r²SCAN+D3(BJ) predicts that a neutral O interstitial in Cs2Li4AsSb (Pmm2) (32-atom cell, from the pure elements) (remark: doubtful: it includes the strain energy of another functional's geometry) has a defect formation energy of -2.62 eV. HISS gives the neutral point defect Y_{Sc} (site 1 of 4) in YSc4AlN6 (Pm) (calculated in a cell of 24 atoms) a calculated widest gap near the Fermi level of 1.795 eV and a calculated gap between filled and empty levels of 1.795 eV.